Calculated properties

Formula & Space group & System & Theory & Calculated energy of the lowest unoccupied state relative to the highest occupied state [eV] & net spin magnetisation per cell [Bohr magnetons] & Largest local spin magnetic moment μ_spin [Bohr magnetons] \\
\hline
YNbO4 & P2/c & Mo substituting for Nb, 1 in 4 & PBE0@PBE & 2.547 & 1 & 0.756 \\